According to r2SCAN, with independent particles, Nb15Si4N21 (P3m1) has a film's extinction coefficient k at 248 nm of 1.68 and a film's refractive index n at 248 nm of 2.67.

According to DFT (r2SCAN), LiGe(11-2) (P2/m) has a work function of 3.75 eV.

At the DFT (r2SCAN) level, KCo2S2 (I4/mmm) shows a formation energy of -0.74 eV per atom.

At the DFT (r2SCAN) level, CsAlTiO4 (F-43m) shows a volume of 19.8 Å³ per atom.